Computed values

CoPt2Cu (space group P4/mmm)
functional: r2SCAN
ΔH$_f$: -0.15 eV atom⁻¹

YHO (space group Pnma)
functional: r2SCAN
theoretical minimum direct band gap: 4.02 eV

Cs-Au-Ga compound Cs$_2$AuGa$_7$ (space group No. 166)
functional: r2SCAN+rVV10
volume: 29.1 A^3/atom

Mg3Si2S6 (space group P-31c)
functional: HSE06
volume: 19.9 A^3/atom